Calculated properties

Compound; Space group; Case; Functional; Result
hexagonal W₂Fe₃Si; P6₃/mmc; UUD spin structure; AM05; "maximum local spin moment 0.939 μB; relative energy ΔE (FM start = 0) 77.77 meV per Fe atom"
trigonal NaRhS₂; P3̄m1; -; r2SCAN meta-GGA; bulk modulus 75 GPa